orthorhombic Zn2AlO2N (Cmc2_1), Tm replacing Zn | r²SCAN with HSE06 band edges (remark: 4f levels left out) | charge-state transition level (0/+) referenced to the VBM: 3.26 eV | charge-state transition level (0/+) under the CBM: 0.05 eV
cubic HfZr3O(111) (Pm-3m), O-terminated, with HfZr3 beneath | r²SCAN | work function: 4.09 eV
monoclinic Be2Si2As3P (C2), O replacing P | r²SCAN with HSE06 band edges | zero-phonon transition energy for electron capture by the q = +1 defect: 1.04 eV | lattice relaxation energy for electron capture by the +1 charge state: 0.31 eV | mean phonon energy ħω for electron capture at q = +1: 34 meV | S (Huang–Rhys, lower bound) for e⁻ capture at q = +1: 9.2 | classical NMP barrier (e⁻ capture, initial charge state +1): 0.44 eV | luminescence band maximum for radiative capture of an electron by the defect with charge +1: 0.73 eV
rhombohedral RbYS2 (R-3m), H at an interstitial site, growth conditions giving the lowest defect formation energy | r²SCAN+rVV10 with HSE06 band edges | defect formation energy at mid-gap: 1.68 eV
orthorhombic La3Mg2Au3Tl (Amm2) | r²SCAN | formation enthalpy: -0.74 eV atom⁻¹
monoclinic SiSe2(110) (P2_1/c), Se-terminated, with Se and SiSe2 beneath, from the bulk band edges | r²SCAN+rVV10 | electron affinity χ: 3.75 eV
monoclinic Mg3ZnO4(010) (Cm), Mg3ZnO4-terminated, with Mg3ZnO4 beneath, from the bulk band edges | r²SCAN | VBM depth below vacuum: 5.86 eV
tetragonal MgCdGe2As4(110) (I-4), As-terminated, with MgGe beneath, from the bulk band edges | HSE06 | VBM depth below vacuum: 5.23 eV